compound & space group & functional & result \\
\hline
PtIn$_{4}$ & No. 141 & DFT (PBE) & crystallographic density D$_{x}$ 8.56 g cm⁻³; E$_{compound}$ − E$_{competing}$ phases 48 meV per atom; cohesive energy (E$_{coh}$) 3.19 eV per atom; Fermi-level density of states 0.44 per eV per atom \\
NaRh(CN)$_{2}$ & No. 8 & DFT (r2SCAN) & crystallographic density D$_{x}$ 3.13 g cm⁻³; cohesive energy (E$_{coh}$) 5.37 eV per atom \\